First-principles data

Q: What does rev-vdW-DF2 give for atomic I adsorbed on Si-terminated C54-TiSi2(111) precovered with 3.9 (Cp) per nm² (surface cell area 1.82 nm²) (remark: the surface itself rearranges; the layer has a lower arrangement that the search missed)?
A: The net Bader charge on the adsorbate is -0.39 e, the work function change on adsorption is 0.02 eV and the highest harmonic wavenumber of the adsorbate is 124 cm-1.

Task: estimate the rev-vdW-DF2 result for Al(iPr-amd)(CH3) adsorbed on Al/Cu-terminated η2-CuAl(001) (axes b < c < a) (iPr-amd: N,N'-diisopropylacetamidinate).
Answer: net Bader charge on the adsorbate -1.03 e, work function change on adsorption (one adsorbate per 1.48 nm²) -0.64 eV and highest harmonic wavenumber of the adsorbate 3048 cm-1

Q: What does rev-vdW-DF2 give for SiCl2(ads) on (Co,Si)-terminated CoSi(100) with O preadsorbed at 10.2 nm⁻² (surface cell area 1.17 nm²) (remark: the surface itself rearranges; the layer rearranges into a lower form than its reference; may include a further rebuilding of the surface)?
A: The net Bader charge on the adsorbate is -0.07 e and the work function change on adsorption is -0.13 eV.

Q: What does rev-vdW-DF2 give for Zn(C2H5)2 adsorbed on the Rh(111) surface precovered with 15.9 × 10^14 Zn atoms/cm² (surface cell area 1.01 nm²)?
A: The net Bader charge on the adsorbate is -0.14 e, the work function change on adsorption is -0.15 eV and the highest harmonic wavenumber of the adsorbate is 2981 cm-1.

Q: What does rev-vdW-DF2 give for C6H8 (1,3-cyclohexadiene) adsorbed on Mo(110) precovered by 3.6 PF3 per nm² (1.12 nm² cell, chd: 1,3-cyclohexadiene)?
A: The net Bader charge on the adsorbate is -0.75 e, the work function change on adsorption is -0.33 eV and the highest harmonic wavenumber of the adsorbate is 3076 cm-1.

Task: estimate the rev-vdW-DF2 result for (CH3)2NNH2(ads) on Ir(111) precovered with cyclopentadienyl (Cp) groups at 1.9 per nm² (surface cell area 1.61 nm²) (remark: the layer has a lower arrangement that the search missed).
Answer: net Bader charge on the adsorbate 0.16 e, work function change on adsorption -0.21 eV and highest harmonic wavenumber of the adsorbate 3198 cm-1

Task: estimate the rev-vdW-DF2 result for Ni-terminated δ-Ni2Si(100) (axes b < a < c) precovered with 7.6 O per nm² with adsorbed atomic Cl (surface cell area 1.05 nm²) (remark: the surface itself rearranges; the layer has a lower arrangement that the search missed; may include a further rebuilding of the surface).
Answer: net Bader charge on the adsorbate -0.60 e, work function change on adsorption -0.05 eV and highest harmonic wavenumber of the adsorbate 301 cm-1

Q: What does rev-vdW-DF2 give for SiH3SiHSiH3 on CO-covered, Si-terminated CoSi2(111) (CO coverage 3.6 nm⁻²) (surface cell area 1.12 nm²) (remark: an adsorbed state may be short-lived)?
A: The net Bader charge on the adsorbate is 0.10 e, the work function change on adsorption is -0.28 eV and the highest harmonic wavenumber of the adsorbate is 2175 cm-1.

Q: What does rev-vdW-DF2 give for Al(CH3)2 adsorbed on Al-terminated θ-CuAl2(001) precovered with 2.2 hfac per nm² (1.83 nm² cell, hfac: hexafluoroacetylacetonate) (remark: the layer rearranges into a lower form than its reference; the layer has a lower arrangement that the search missed; the search may have missed a lower arrangement of the layer)?
A: The net Bader charge on the adsorbate is 0.31 e, the work function change on adsorption is -0.07 eV and the highest harmonic wavenumber of the adsorbate is 3047 cm-1.

Q: What does rev-vdW-DF2 give for Ni(CO)3/Ni(111) (remark: some starts fell apart, so it may be short-lived)?
A: The net Bader charge on the adsorbate is -0.91 e, the work function change on adsorption (one adsorbate per 0.85 nm²) is 0.47 eV and the highest harmonic wavenumber of the adsorbate is 1583 cm-1.

Q: What does r²SCAN+rVV10 give for SiH3(NMe2) adsorbed on fluorinated wurtzite ZnO(0001), with 5.6 bridging F per nm² (coverage 0.92 per nm², intact) (remark: the slab has an unscreened polarization field; a bond of the surface opens)?
A: The net Bader charge on the adsorbate is 0.35 e and the vacuum level shift on adsorption is -0.49 eV.

Q: What does rev-vdW-DF2 give for CH2CCHC(CH2)O adsorbed on the Al-terminated NiAl(100) surface?
A: The net Bader charge on the adsorbate is -2.59 e, the work function change on adsorption (one adsorbate per 1.0 nm²) is -0.30 eV and the highest harmonic wavenumber of the adsorbate is 3081 cm-1.

Task: estimate the r²SCAN+rVV10 result for CO on the pristine TiO2-terminated (001) surface of tetragonal SrTiO3 (molecularly adsorbed at 0.83 per nm²) (remark: the gap nearly closes, so it's sensitive to the cell and method; the real surface's reconstruction is left out; a bond of the surface opens).
Answer: net Bader charge on the adsorbate 1.11 e, vacuum level shift on adsorption 0.17 eV and magnitude of the adsorbate's Hirshfeld spin moment 0.00 μB

Q: What does rev-vdW-DF2 give for AlI3(ads) on (Al,Co)-terminated CoAl(110) with I preadsorbed at 3.3 nm⁻² (surface cell area 0.91 nm²)?
A: The net Bader charge on the adsorbate is 0.08 e, the work function change on adsorption is 0.46 eV and the highest harmonic wavenumber of the adsorbate is 390 cm-1.

Q: What does rev-vdW-DF2 give for NH on the Al-terminated (110) surface of D0₂₃ ZrAl3?
A: The net Bader charge on the adsorbate is -1.55 e, the work function change on adsorption (one adsorbate per 1.47 nm²) is -0.10 eV and the highest harmonic wavenumber of the adsorbate is 3417 cm-1.

Task: estimate the rev-vdW-DF2 result for SiF4 on the Si-terminated PtSi(011) surface (axes b < a < c) with a precoverage of 10.1 Si per nm² (surface cell area 1.58 nm²).
Answer: net Bader charge on the adsorbate -0.06 e, work function change on adsorption 0.02 eV and highest harmonic wavenumber of the adsorbate 982 cm-1

Task: estimate the r²SCAN+rVV10 result for Ru(EtCp)2 adsorbed on amorphous HfO2 with 6.7 F per nm² (molecularly adsorbed at 0.84 per nm²) (remark: one small patch, and a learned potential made the glass; the surface is metastable, as it has a lower form).
Answer: net Bader charge on the adsorbate 0.07 e and vacuum level shift on adsorption -0.71 eV

Task: estimate the r²SCAN+rVV10 result for SF6 adsorbed on the clean Cu2O(111) surface (molecularly adsorbed at 0.81 per nm²) (remark: at best metastable, as a reacted form is lower in r2SCAN+rVV10).
Answer: net Bader charge on the adsorbate -0.06 e and vacuum level shift on adsorption -0.20 eV

Task: estimate the rev-vdW-DF2 result for Si2Cl6/IrSi(011) (b < a < c setting, Si-terminated) with 19.1 Ir/nm² preadsorbed (surface cell area 1.57 nm²) (remark: the surface itself rearranges).
Answer: net Bader charge on the adsorbate 0.10 e, work function change on adsorption -0.75 eV and highest harmonic wavenumber of the adsorbate 584 cm-1

Q: What does rev-vdW-DF2 give for cyclo[CH(SiCl2)CHCHCHCH] adsorbed on Mo/Si-terminated tetragonal MoSi2(110)?
A: The net Bader charge on the adsorbate is -1.78 e, the work function change on adsorption (one adsorbate per 1.25 nm²) is 0.19 eV and the highest harmonic wavenumber of the adsorbate is 3091 cm-1.

Task: estimate the rev-vdW-DF2 result for Si2Cl6 on CH3-covered, Si-terminated NbSi2(10-12) (CH3 coverage 6.5 nm⁻²) (surface cell area 1.53 nm²) (remark: the surface itself rearranges; may include a further rebuilding of the surface).
Answer: net Bader charge on the adsorbate -0.01 e, work function change on adsorption 0.00 eV and highest harmonic wavenumber of the adsorbate 589 cm-1

Task: estimate the r²SCAN+rVV10 result for SiH2Cl2 adsorbed on 4H-SiC(000-1), with one H on each top C atom (coverage 1.02 per nm², intact).
Answer: net Bader charge on the adsorbate 0.00 e and vacuum level shift on adsorption -0.13 eV